| Crystal | Symmetry | Case | Method | Remark | Result |
|---|---|---|---|---|---|
| gaseous MeC≡CMe | - | name: 2-butyne | ωB97X-D3(BJ) | - | Hirshfeld charge on each CH3 group 0.10 e; Hirshfeld charge on each C atom that bears no H -0.10 e |
| IGZO | P2/m, No. 10 | Hf(In), Ga and Zn arranged in rows, +1 charge state, 6-fold oxygen-coordinated In site, bond lengths 2.17 to 2.23 Å | r2SCAN | such values missed their lab check | initial-state O 1s core-level shift (CLS) in binding energy vs. pristine bulk, mean over 3 atoms 2.1 Å from the defect centre 0.24 eV; initial-state O 1s core-level shift (CLS) in binding energy vs. pristine bulk, mean over 2 atoms 2.2 Å from the defect centre 0.23 eV; initial-state O 1s ΔBE referenced to the defect-free host (1 atom, distance to defect center 2.3 Å, algebraic minimum over 2 nonequivalent sites at that distance) 0.20 eV; initial-state O 1s core-level shift (CLS, binding-energy scale) from pristine bulk for one atom in the shell 2.3 Å from the defect center, higher in value of the shell's 2 site classes 0.40 eV; initial-state O 1s core-level binding energy shift relative to the pristine crystal for an atom 5.0 Å from the defect center 0.73 eV; initial-state O 1s core-level shift (CLS) in binding energy vs. pristine bulk, mean over 2 atoms 5.2 Å from the defect centre 0.68 eV |